Computed values

When CeCoCu intermetallic (#63) is calculated with r2SCAN meta-GGA, the formation energy is -0.02 eV/atom.
When the potassium silver fluoride KAgF3 (#62) is calculated with r2SCAN meta-GGA, the formation energy is -2.05 eV/atom.
We ran r2SCAN meta-GGA on the tin tantalum molybdenum sulfide SnTa2MoS6 (#182) and found that its formation energy is -1.06 eV/atom.
We ran r2SCAN meta-GGA on the thallium barium selenide Tl2BaSe2 (#164) and found that its formation energy is -1.22 eV/atom.
We ran DFT (PBE) on MgGa (P4/mmm) and found that its formation energy is -0.14 eV/atom. Measurements on MgGa (I41/a) find a formation enthalpy of -0.1092 eV/atom (derived from measured fusion and liquid mixing enthalpies, fusion and mixing calorimetry).
We ran r2SCAN meta-GGA on EuNi2Pt3 intermetallic (#191) and found that its formation energy is -0.56 eV/atom.
We ran DFT (PBE) on rutile NbO2 and found that its formation energy is -2.50 eV/atom. In the lab, NbO2 (P42/mnm) shows a formation enthalpy of -797 kJ/mol, or -2.75 eV/atom (rutile type).
When the actinium titanium tantalum oxide AcTiTaO6 (#163) is calculated with HSE06 hybrid DFT, the formation energy is -3.33 eV/atom.
When β-LiO5PV is calculated with r2SCAN meta-GGA, the formation energy is -2.58 eV/atom.
We ran r2SCAN meta-GGA on Ti2SiP (P21/m) and found that its formation energy is -0.92 eV/atom.
We ran DFT (PBE) on LaCuAl3 intermetallic (#107) and found that its formation energy is -0.48 eV/atom.
We ran r2SCAN meta-GGA on the cobalt sulfide CoS (#225) and found that its formation energy is -0.38 eV/atom. Measurements on CoS (β, P63/mmc) find a formation enthalpy of -19.8 kcal/mol, or -0.429 eV/atom (298 K).
We ran r2SCAN meta-GGA on W2N3 (P63/mmc) (no spin) and found that its formation energy is -0.19 eV/atom.
We ran r2SCAN meta-GGA on the lithium chromium oxide Li2CrO4 (#227) and found that its formation energy is -2.12 eV/atom. Measurements on Li2CrO4 (R-3) find a formation enthalpy of -331.9 kcal/mol, or -2.056 eV/atom (298 K).
We ran r2SCAN meta-GGA on Ti2Pd2In (P4/mbm) and found that its formation energy is -0.54 eV/atom.
We ran DFT (PBE) on rutile IrO2 and found that its formation energy is -0.79 eV/atom. In the lab, it shows a formation enthalpy of -242 kJ/mol.
When the rubidium chromium iodide RbCrI3 (#14) is calculated with r2SCAN+rVV10, the formation energy is -1.05 eV/atom.
When the thallium mercury iodide Tl2HgI4 (#55) is calculated with r2SCAN+rVV10, the formation energy is -0.53 eV/atom.
When Bi9Cl11O8 (#2) (spin polarisation off) is calculated with r2SCAN+rVV10, the formation energy is -1.43 eV/atom.
We ran vdW-DF3-opt2 on PdSSe (#2) and found that its formation energy is -0.28 eV/atom.
We ran DFT (PBE) on TiFeRu2 (Fm-3m) and found that its formation energy is -0.27 eV/atom.
We ran r2SCAN meta-GGA on the lithium manganese tin sulfide LiMnSnS4 (#91) and found that its formation energy is -0.88 eV/atom.
When Cl3STa (#7) is calculated with r2SCAN+rVV10, the formation energy is -1.47 eV/atom.
We ran r2SCAN+U on the gallium chromium oxide GaCrO3 (#161) and found that its formation energy is -2.26 eV/atom.